β-In(IO3)3
functional: r2SCAN+rVV10
rigidity modulus: 20.4 GPa
Young's modulus (Y): 52.7 GPa
Poisson ratio: 0.29
volumetric mass density: 5.54 g/cc
inverse volume compressibility: 40.5 GPa
elastic anisotropy (universal index): 1.9

K2WSe4 (space group Pnma)
functional: r2SCAN+rVV10
energy above the hull (EAH): 0.0 meV per atom
atomisation energy per atom: 3.95 eV atom⁻¹
volumetric mass density: 4.45 g/cc
formation energy per atom including spin-orbit coupling: -0.940 eV atom⁻¹